How well do first-principles methods describe orthorhombic perovskite YScO3?

Density. In the lab it is 4.931 g/cm³ (perovskite, from unit-cell volume). Calculations give 4.95 g/cm³ with HSE, 4.994 g/cm³ with GGA-PBEsol, 4.96 g/cm³ with r2SCANh, 4.99 g/cm³ with r2SCAN0, 4.95 g/cm³ with PBE0, 4.97 g/cm³ with r2SCAN+rVV10, 4.97 g/cm³ with r2SCAN+U+rVV10, 4.93 g/cm³ with r²SCAN and 4.826 g/cm³ with GGA-PBE.